r²SCAN gives rhombohedral SnSr4O6 (space group R-3c) a highest lattice vibrational frequency of 572 cm^-1, a phonon band centre of 266 cm^-1, a θ_D (from mean phonon frequency) of 511 K, a largest gap in the phonon spectrum of 8 cm^-1, a zero-point energy (ZPE) of 49.6 meV atom⁻¹ and a specific heat at constant volume at 298 K of 0.413 J/(g K).

r²SCAN predicts that rhombohedral Ti7Sr2O16 (space group R-3) has a highest lattice vibrational frequency of 799 cm^-1, a phonon band centre of 378 cm^-1, a θ_D (from mean phonon frequency) of 725 K, a largest gap in the phonon spectrum of 15 cm^-1, a zero-point energy (ZPE) of 70.3 meV atom⁻¹ and a specific heat at constant volume at 298 K of 0.609 J/(g K).

r²SCAN gives monoclinic LiCsF2 (space group C2/c) a highest lattice vibrational frequency of 588 cm^-1, a highest Γ-point LO phonon wavenumber of 588 cm^-1, a phonon band centre of 236 cm^-1, a θ_D (from mean phonon frequency) of 454 K, a largest gap in the phonon spectrum of 65 cm^-1 and a zero-point energy (ZPE) of 44.0 meV atom⁻¹.

r2SCAN+U predicts that Ag2NiF4 (space group Pbam) has a highest lattice vibrational frequency of 452 cm^-1, a highest Γ-point LO phonon wavenumber of 452 cm^-1, a phonon band centre of 212 cm^-1, a θ_D (from mean phonon frequency) of 407 K, a largest gap in the phonon spectrum of 0 cm^-1 and a zero-point energy (ZPE) of 39.5 meV atom⁻¹.

r²SCAN predicts that CsCl-type GaIr has a highest lattice vibrational frequency of 255 cm^-1, a phonon band centre of 149 cm^-1, a θ_D (from mean phonon frequency) of 287 K, a largest gap in the phonon spectrum of 0 cm^-1, a zero-point energy (ZPE) of 27.8 meV atom⁻¹ and a specific heat at constant volume at 298 K of 0.182 J/(g K).

r²SCAN predicts that triclinic V9S8 (space group P1) (remark: may be too low, without LO-TO splitting) has a highest lattice vibrational frequency of 401 cm^-1.

r²SCAN gives orthorhombic CuHo2BaO5 (space group Pnma) a highest lattice vibrational frequency of 614 cm^-1, a highest Γ-point LO phonon wavenumber of 614 cm^-1, a phonon band centre of 281 cm^-1, a θ_D (from mean phonon frequency) of 540 K, a largest gap in the phonon spectrum of 0 cm^-1 and a zero-point energy (ZPE) of 52.3 meV atom⁻¹.

r²SCAN predicts that hexagonal PrCoC6N6 (space group P63/mmc) has a highest lattice vibrational frequency of 2257 cm^-1, a phonon band centre of 580 cm^-1, a θ_D (from mean phonon frequency) of 1113 K, a largest gap in the phonon spectrum of 1599 cm^-1, a zero-point energy (ZPE) of 107.9 meV atom⁻¹ and a specific heat at constant volume at 298 K of 0.677 J/(g K).